Calculations on dissociation of adsorbed Si₃H₈ into adsorbed SiH₃SiH₂SiH₂ and adsorbed H on Ni-terminated δ-Ni₂Si(100), axes ordered b < a < c, at a CH₂CHCH₂ precoverage of 2.9 nm⁻² (cell cross-section 1.05 nm^2) with rev-vdW-DF2 (remark: this method missed its lab check on clean surfaces' barriers; the layer rearranges into a higher form than its reference, and a lower one may exist; an adsorbate has partly split) yield a reverse activation energy relative to the separately adsorbed products of 0.49 eV.
Calculations on CH₃OH* → CH₃* + OH* over Mo(110) precovered with acetylacetonate at 2.3 nm⁻² (1.75 nm² cell, acac: acetylacetonate) with r2SCAN+rVV10//rev-vdW-DF2 (remark: the same calculation in rev-vdW-DF2 missed its lab check on clean surfaces' barriers; the layer rearranges into a lower form than its reference; the layer has a lower arrangement that the search missed; the barrier may be too low, as DFT didn't follow the whole path) yield a reverse activation energy relative to the separately adsorbed products of 2.96 eV.
Calculations on the reaction Si2H6* → 2 SiH3* on Ru(10-15) precovered with 2.4 Me-amd per nm² (1.69 nm² cell, Me-amd: N,N'-dimethylacetamidinate) with RPBE//rev-vdW-DF2 (remark: an adsorbed state may be short-lived; the barrier may be far too high, as the path may not begin at the reactant's lowest pose; only an estimate, as no saddle converged) yield a reverse activation energy relative to the separately adsorbed products of 1.59 eV.
Calculations on the reaction Ru(chd)(CO)* → Ru(chd)* + CO* on Ru/Si-terminated CsCl-type RuSi(110) precovered with 14.4 Si per nm² (0.97 nm² cell, chd: 1,3-cyclohexadiene) with rev-vdW-DF2 (remark: this method missed its lab check on clean surfaces' barriers; the surface itself rearranges; an adsorbed state may be short-lived; the saddle has no imaginary mode on a rigid slab) yield a reverse activation energy relative to the separately adsorbed products of 0.85 eV.
With optB88-vdW//rev-vdW-DF2, we obtain for Si₃H₈* ⟶ SiH₃SiH₂* + SiH₃* on Co/Si-terminated CoSi(100) with a CO areal density of 3.4 per nm² (cell cross-section 1.17 nm^2) (remark: the same calculation in rev-vdW-DF2 missed its lab check on clean surfaces' barriers; the barrier may be too low, as DFT didn't follow the whole path) a reverse activation energy relative to the separately adsorbed products of 1.84 eV, an energy of the activated complex relative to the reactant in the gas phase of -1.74 eV and a transition-state energy relative to that on the clean surface, both referenced to the gas phase of 1.04 eV.
Calculations on O₃* → O₂* + O* on Rh(211) at an hfac precoverage of 1.7 nm⁻² (1.78 nm² cell, hfac: hexafluoroacetylacetonate) with optB88-vdW//rev-vdW-DF2 (remark: the same calculation in rev-vdW-DF2 missed its lab check on clean surfaces' barriers; the layer has a lower arrangement that the search missed; the search may have missed a lower arrangement of the layer) yield a reverse activation energy relative to the separately adsorbed products of 2.65 eV and an energy of the activated complex relative to the reactant in the gas phase of -3.11 eV.
Calculations on the elementary step SiH₂I₂* → SiHI₂* + H* on Mo₃Si(110) (Si termination) with CO pre-adsorbed at 3.0 per nm² (cell cross-section 1.35 nm^2) with r2SCAN+rVV10//rev-vdW-DF2 (remark: the same calculation in rev-vdW-DF2 missed its lab check on clean surfaces' barriers) yield a reverse activation energy relative to the separately adsorbed products of 0.36 eV, an energy of the activated complex relative to the reactant in the gas phase of -1.73 eV and a transition-state energy relative to that on the clean surface, both referenced to the gas phase of 0.09 eV.
With rev-vdW-DF2, we obtain for the reaction SiH3Cl* → SiH2Cl* + H* on Ni/Si-terminated NiSi(111) precovered with 1.9 (Cp) per nm² (1.54 nm² cell) (remark: this method missed its lab check on clean surfaces' barriers; the surface itself rearranges) a reverse activation energy relative to the separately adsorbed products of 1.41 eV and an energy of the activated complex relative to the reactant in the gas phase of -0.25 eV.
Calculations on the reaction WOCl4* → WOCl3* + Cl* on Si-terminated tetragonal WSi2(112) precovered with 12.1 O per nm² (1.24 nm² cell) with r2SCAN+rVV10//rev-vdW-DF2 (remark: the same calculation in rev-vdW-DF2 missed its lab check on clean surfaces' barriers; the surface itself rearranges; the layer rearranges into a higher form than its reference, and a lower one may exist; an adsorbed state may be short-lived; the barrier may be far too high, as the path may not begin at the reactant's lowest pose; may include a further rebuilding of the surface; a lower path, on which other bonds change too, may exist) yield a reverse activation energy relative to the separately adsorbed products of 1.24 eV.
Calculations on the reaction SiHCl3* → SiHCl2* + Cl* on Si-terminated TaSi2(10-12) precovered with 7.9 Br per nm² (1.53 nm² cell) with optB88-vdW//rev-vdW-DF2 (remark: the same calculation in rev-vdW-DF2 missed its lab check on clean surfaces' barriers; the surface itself rearranges; the layer rearranges into a lower form than its reference; the layer rearranges into a higher form than its reference, and a lower one may exist; the layer has a lower arrangement that the search missed; may include a further rebuilding of the surface; only an estimate, as no saddle converged) yield a reverse activation energy relative to the separately adsorbed products of 1.39 eV.
Calculations on SiH₃Cl* → SiH₂Cl* + H* on Si-terminated NbSi₂(101̄2) with 13.7 Si/nm² preadsorbed (cell cross-section 1.53 nm^2) with r2SCAN+rVV10//rev-vdW-DF2 (remark: the same calculation in rev-vdW-DF2 missed its lab check on clean surfaces' barriers; the surface itself rearranges; the layer has a lower arrangement that the search missed) yield a reverse activation energy relative to the separately adsorbed products of 1.58 eV.
Calculations on SiCl₄* → SiCl₃* + Cl* on Si-terminated IrSi(011) (b < a < c) with 10.2 P nm⁻² preadsorbed (cell cross-section 1.57 nm^2) with r2SCAN+rVV10//rev-vdW-DF2 (remark: the same calculation in rev-vdW-DF2 missed its lab check on clean surfaces' barriers; the surface itself rearranges; the layer rearranges into a higher form than its reference, and a lower one may exist; an adsorbed state may be short-lived; DFT didn't follow the whole path) yield a reverse activation energy relative to the separately adsorbed products of 0.50 eV.
Calculations on CH₃OH* → CH₃* + OH* on Ir(211) precovered with 12.8 F atoms/nm² (cell cross-section 1.09 nm^2) with RPBE//rev-vdW-DF2 (remark: the layer rearranges into a higher form than its reference, and a lower one may exist; the barrier may be far too high, as the path may not begin at the reactant's lowest pose) yield a reverse activation energy relative to the separately adsorbed products of 0.61 eV.
With RPBE//rev-vdW-DF2, we obtain for SiH₄* + Cl* → SiH₃* + HCl* at the Si-terminated (111) facet of CoSi₂ with 9.9 Cl per nm² already preadsorbed (cell cross-section 1.12 nm^2) (remark: the surface itself rearranges; the layer rearranges into a lower form than its reference; an adsorbed state may be short-lived; the layer has a lower arrangement that the search missed; the barrier may be too high, as the path starts above the reactants' lowest state; the layer rearranges into a higher form than its reference, and a lower one may exist; may include a further rebuilding of the surface) a reverse activation energy relative to the separately adsorbed products of 2.43 eV.
With r2SCAN+rVV10//rev-vdW-DF2, we obtain for the reaction Al(hfac)* → Al* + hfac* on Al-terminated θ-CuAl2(001) precovered with 8.2 F per nm² (1.83 nm² cell, hfac: hexafluoroacetylacetonate) (remark: the same calculation in rev-vdW-DF2 missed its lab check on clean surfaces' barriers; the surface itself rearranges; the layer rearranges into a lower form than its reference; an adsorbed state may be short-lived; the barrier may be too high, as the path starts above the reactants' lowest state; the layer rearranges into a higher form than its reference, and a lower one may exist; may include a further rebuilding of the surface) a reverse activation energy relative to the separately adsorbed products of 1.63 eV.
With RPBE//rev-vdW-DF2, we obtain for the SiH₃Cl* → SiH₃* + Cl* step on Si-terminated t-MoSi₂(112) at a (CH₃)₃CN precoverage of 2.4 nm⁻² (cell cross-section 1.65 nm^2) (remark: the barrier may be too low, as DFT didn't follow the whole path) a reverse activation energy relative to the separately adsorbed products of 1.83 eV and an energy of the activated complex relative to the reactant in the gas phase of 1.85 eV.
Calculations on the surface step AlH(CH₃)₂(ads) → AlH(CH₃)(ads) + CH₃(ads) on Al/Ni-terminated NiAl(110) with a preadsorbed Cp coverage of 2.4 nm⁻² (cell cross-section 1.64 nm^2) with RPBE//rev-vdW-DF2 (remark: the search may have missed a lower arrangement of the layer) yield a reverse activation energy relative to the separately adsorbed products of 0.28 eV.